BiCs2F6 [Fm-3m]
functional: GGA-PBEsol
density of states within about 0.2 eV of the Fermi energy: 0.543 states/eV per atom
Hill shear modulus: 4.16 GPa
E_VRH: 11.16 GPa
C11: 17.64 GPa
C12: 8.86 GPa
C44: 4.01 GPa

Hf3RhCu2 [P4/mmm], (101) surface, 9.2 Å film
functional: r²SCAN
density of states within about 0.2 eV of the Fermi energy: 0.968 states/eV per atom